Simulation summary

MgAgAs-type GePtTi, Ta dopant on a Ti site, 1 in 8; GGA-PBEsol; energy of substitution: 1.74 eV
Fr4HfTe4 [I-42m]; r²SCAN; cell parameter a: 7.880 Å; c-axis lattice parameter: 15.63 Å; ρ_calc: 5.410 g/cm^3; ⟨dNN⟩: 3.286 Å; smallest interatomic separation: 2.729 Å
BrK3O(100) [P4/mbm], 10.9 Å film; HISS; calculated Eg: 2.04 eV
CoGePt(11-20) [P3m1], 4.0 Å film; r²SCAN (remark: doubtful); surface energy: 1.17 J/m^2
Ca2Se4Sn [Pbam]; HSE; mean atomic volume: 26.2 Å3/atom
ordered In0.75Al0.25Sb(11-20) [P3m1], 4.5 Å film; r²SCAN; electron affinity (EA): 3.64 eV
CNb2Si(11-20) [P6_3/mmc], 8.0 Å film; HSE; calculated Eg: 0.00 eV
Ag4AlBa2Ga3 [C222], In dopant on an Ag site (site 1 of 3), 1 in 12; r²SCAN (remark: doubtful: it includes the strain energy of another functional's geometry); energy of substitution: -0.70 eV
Sb5Sc4Ti(001) [I4/mmm], 14.4 Å film; GGA-PBEsol; electronic DOS in a window of about ±0.2 eV centered on the Fermi energy: 0.367 states/eV per atom
CoGaGe, (110) film, about 10 Å thick (on the ordered crystal's own axes), with Ni for the outermost Co; HSE; calculated Eg: 0.00 eV
scandium sesquitelluride [C2/m]; PET-MAD-S 1.6 (machine-learned potential); lowest zone-center optical phonon frequency (negative if imaginary): 68.20 cm-1
β-manganese(II) pyrovanadate; PBEsol+DMFT; largest persistent d-electron local moment in the paramagnet: 4.771 μB; maximum instantaneous local moment of a d shell: 4.795 μB